DFT results

[PBEsol] CaZrN2O8 (space group P-3): shear modulus (Hill average) = 28.63 GPa, Young's modulus (Hill average) = 73.93 GPa, elastic constant C11 = 93.08 GPa, elastic constant C12 = 29.16 GPa, elastic constant C13 = 45.55 GPa